K2ZrBr5I (space group I4mm, tetragonal) | PET-MAD-S 1.6 (machine-learned potential) | min. optical phonon freq. at Γ (imag. as negative) -32.93 1/cm